Simulation summary

Task: estimate the vdW-DF2 result for Y3NiZn2Al3 (space group #189) (-2% uniaxial strain along [0001]).
Answer: average volume per atom 20.6 A^3/atom

Task: estimate the PET-MAD-S 1.6 (machine-learned potential) result for MoCu8 (space group #139).
Answer: heat of formation 0.18 eV atom⁻¹